- Hf2RhPt (space group Pmc21): r2SCAN meta-GGA interband ε<sub>2</sub> at 0.5 eV 67, interband ε<sub>2</sub> at 0.75 eV 45, interband ε<sub>2</sub> at 1 eV 31, interband ε<sub>2</sub> at 1.25 eV 19, interband ε<sub>2</sub> at 1.5 eV 18, interband ε<sub>2</sub> at 2 eV 16
- tetragonal VW<sub>4</sub>Cr<sub>3</sub> (space group P4/mmm): r2SCAN meta-GGA interband ε<sub>2</sub> at 0.5 eV 61, interband ε<sub>2</sub> at 0.75 eV 40, interband ε<sub>2</sub> at 1 eV 49, interband ε<sub>2</sub> at 1.25 eV 42, interband ε<sub>2</sub> at 1.5 eV 33, interband ε<sub>2</sub> at 2 eV 29
- cubic Tb<sub>5</sub>Mg<sub>24</sub> (space group I-43m): r2SCAN meta-GGA interband ε<sub>2</sub> at 3 eV 8.6, interband ε<sub>2</sub> at 5 eV 2.6
- orthorhombic LaGa<sub>2</sub>Al (space group Ama2): r2SCAN meta-GGA interband ε<sub>2</sub> at 3 eV 13, interband ε<sub>2</sub> at 5 eV 10
- TaRhIrGa (space group I-4m2): r2SCAN meta-GGA interband ε<sub>2</sub> at 3 eV 27, interband ε<sub>2</sub> at 5 eV 16
- monoclinic Sr<sub>3</sub>Pt<sub>2</sub>Si<sub>4</sub> (space group C2/m): r2SCAN meta-GGA interband ε<sub>2</sub> at 3 eV 7.2, interband ε<sub>2</sub> at 5 eV 5.6
- Ca2MgIr2In3 (space group Cm): r2SCAN meta-GGA interband ε<sub>2</sub> at 3 eV 12, interband ε<sub>2</sub> at 5 eV 4.8
- hexagonal DyAgSn (space group P6<sub>3</sub>mc): r2SCAN meta-GGA interband ε<sub>2</sub> at 0.5 eV 3.4, interband ε<sub>2</sub> at 0.75 eV 4.6, interband ε<sub>2</sub> at 1 eV 20, interband ε<sub>2</sub> at 1.25 eV 15, interband ε<sub>2</sub> at 1.5 eV 15, interband ε<sub>2</sub> at 2 eV 33
- Ag2ZnSn (space group P4/mmm): r2SCAN meta-GGA interband ε<sub>2</sub> at 0.5 eV 26, interband ε<sub>2</sub> at 0.75 eV 18, interband ε<sub>2</sub> at 1 eV 26, interband ε<sub>2</sub> at 1.25 eV 28, interband ε<sub>2</sub> at 1.5 eV 19, interband ε<sub>2</sub> at 2 eV 15
- orthorhombic Mg<sub>8</sub>Ga<sub>3</sub>Ge<sub>2</sub> (space group Cmmm): r2SCAN meta-GGA interband ε<sub>2</sub> at 0.5 eV 43, interband ε<sub>2</sub> at 0.75 eV 21, interband ε<sub>2</sub> at 1 eV 28, interband ε<sub>2</sub> at 1.25 eV 27, interband ε<sub>2</sub> at 1.5 eV 26, interband ε<sub>2</sub> at 2 eV 29
- orthorhombic Sc<sub>2</sub>TiPd<sub>3</sub> (space group Cmmm): r2SCAN meta-GGA interband ε<sub>2</sub> at 3 eV 8.2, interband ε<sub>2</sub> at 5 eV 12
- Y2Pd2In (space group Cmmm): r2SCAN meta-GGA interband ε<sub>2</sub> at 3 eV 12, interband ε<sub>2</sub> at 5 eV 7.1
- RuRh2Al8 (space group Immm): r2SCAN meta-GGA interband ε<sub>2</sub> at 0.5 eV 37, interband ε<sub>2</sub> at 0.75 eV 22, interband ε<sub>2</sub> at 1 eV 15, interband ε<sub>2</sub> at 1.25 eV 12, interband ε<sub>2</sub> at 1.5 eV 11, interband ε<sub>2</sub> at 2 eV 12
- hexagonal Y<sub>3</sub>Rh<sub>2</sub>PtIn<sub>3</sub> (space group P-62m): r2SCAN meta-GGA interband ε<sub>2</sub> at 0.5 eV 61, interband ε<sub>2</sub> at 0.75 eV 54, interband ε<sub>2</sub> at 1 eV 35, interband ε<sub>2</sub> at 1.25 eV 29, interband ε<sub>2</sub> at 1.5 eV 20, interband ε<sub>2</sub> at 2 eV 12
- hexagonal Hf<sub>4</sub>AlAsN<sub>2</sub> (space group P-6m2): r2SCAN meta-GGA interband ε<sub>2</sub> at 0.5 eV 44, interband ε<sub>2</sub> at 0.75 eV 36, interband ε<sub>2</sub> at 1 eV 37, interband ε<sub>2</sub> at 1.25 eV 29, interband ε<sub>2</sub> at 1.5 eV 26, interband ε<sub>2</sub> at 2 eV 20
- tetragonal SrNiPtGe<sub>2</sub> (space group I-4m2): r2SCAN meta-GGA interband ε<sub>2</sub> at 3 eV 11, interband ε<sub>2</sub> at 5 eV 6.6